With HSE06 ΔSCF on r²SCAN geometries, we obtain for an O atom (neighbours Zn at 1.94 Å (which has 4 O), In at 2.09 Å (6 O), In at 2.27 Å (6 O), In at 2.30 Å (6 O)) in amorphous In-Zn oxide (In:Zn = 2:1) (defect-free, quenched sample 3) (remark: not checked against measurements; a learned potential made the glass) an O 1s binding energy relative to the average for oxygen in the defect-free film of -0.12 eV.
With PBEsol at r²SCAN's lattice, we obtain for interstitial C in zinc-blende GaAs in F-43m, no. 216 (charge +1, C2v symmetry, local vibrational mode: the highest of 2, mainly a stretch of Ga-C) an ω_harm (64-site cell, 1 k-point) of 728 cm^-1.
Calculations on the band of the antisymmetric C-H stretch of CH2 bonded to two C (mixed with the antisymmetric C-H stretch of CH2 bonded to C and Si; one mode per cell) at the reacting site before the step O-H* + O-Si(nPr)Cl2* → (O)2Si(nPr)Cl* + HCl (earlier: Si(nPr)Cl3 binds at O-H and loses Cl as HCl) on amorphous SiO2 surface with 4.1 OH groups per nm² (1.5 nm² cell) with DFT (PBEsol) (remark: such values missed their lab check in r2SCAN+rVV10; one small patch, and a learned potential made the glass) yield a harmonic vibrational frequency of 2992 cm^-1.
With RPBE//r²SCAN+rVV10, we obtain for the etch step (*GeCl)(*Si)2SiCl + H(g) → Si-H-Si, with the radical bridging the two atoms whose bond has parted (H• breaking the Si-Si back bond) on Si0.5Ge0.5(100)(2×1) with one Cl per dimer atom (at a site where one Si atom starts bonded to Cl at 2.05, Si at 2.35, Si at 2.36, Ge at 2.47 Å, 1.22 nm² cell) (remark: not checked against measurements; its electronic state is in doubt; one random arrangement of the alloy) a reaction energy relative to the separated reactants of -0.45 eV.
Calculations on a surface O atom (bonded to H and Zn, and to In of the adsorbate; donating an H bond to O; level with the adsorbate-free surface's top heavy atom) beside the adsorbed product of the step O-H* + InMe3 → O-InMe2* + CH4 on hydroxylated wurtzite ZnO(10-10) slab with surface densities of 3.0 terminal OH, 3.0 bridging OH and 3.0 H2O per nm² (coverage 0.75 per nm²) with PBEsol ΔSCF on r²SCAN+rVV10 geometries (remark: its lab check passed, but had no case like this; the product may have lower forms) yield a binding energy Eb of the oxygen 1s level with respect to the vacuum level of the surface without adsorbates (calibrated to one measured line) of 535.64 eV and an O 1s core-level shift with respect to the substrate line of 0.59 eV.
With hybrid DFT (HSE06), we obtain for a complex of a N atom occupying an O lattice site and a N atom occupying an O lattice site in orthorhombic HfO2 in Pca21, no. 29 (charge +3, spin 1/2, on the O site with 3 Hf at a mean 2.10 Å and the O site with 4 Hf at a mean 2.18 Å, about C1 symmetry, nucleus: N with 1 N at 1.17 Å and 2 Hf at 2.21 to 2.24 Å, part of the defect, 1.17 Å from the atom with the most spin) (remark: the electron may be partly the host's own) a ¹⁴N isotropic hyperfine coupling constant of 0.03 MHz, a dipolar hyperfine coupling T of ¹⁴N (A∥ = A_iso + 2T) of 19.0 MHz, a ¹⁴N NQCC of 4.67 MHz, an EFG asymmetry (Vxx − Vyy)/Vzz of 0.02, a spin density integrated over the atom's Voronoi cell of 0.314 electrons and a PAW-sphere s spin population of the atom of 0.003 electrons.
With DFT (r2SCAN), we obtain for a freestanding (101) thin film (t = 1.19 nm) of tetragonal MoSi2 in I4/mmm, no. 139 (12 atomic layers, both faces Si-terminated and cut 0.99 Å above the next Mo layer, with 7.4 Cl atoms/nm² adsorbed in an ordered layer on the top face, 300 K, current along [010], by projection on atomic spheres) (remark: the adsorbed atoms are so close that they probably repel and overlap) a ballistic conductance projected onto layer 6 from the top (Si), normalised to the total of 0.9 %, a ballistic conductance projected onto layer 7 from the top (Si), normalised to the total of 1.0 %, a ballistic conductance projected onto layer 8 from the top (Mo), normalised to the total of 20.3 %, a ballistic conductance projected onto layer 9 from the top (Si), normalised to the total of 2.1 %, a ballistic conductance projected onto layer 10 from the top (Si), normalised to the total of 2.3 % and a ballistic conductance projected onto layer 11 from the top (Mo), normalised to the total of 48.1 %.
Calculations on a complex of a vacant O site and a Si atom occupying a Zr lattice site in monoclinic ZrO2 in P21/c, no. 14 (charge -1, spin 1/2, on the O site with 3 Zr at a mean 2.09 Å, about C1 symmetry, nucleus: O with 1 Si at 1.72 Å and 2 Zr at 2.11 to 2.15 Å, 1.72 Å from the atom with the most spin) with r²SCAN on HSE06 geometries yield a ¹⁷O nuclear quadrupole coupling e²Qq/h of -2.37 MHz and a spin density integrated over the atom's Voronoi cell of 0.029 electrons.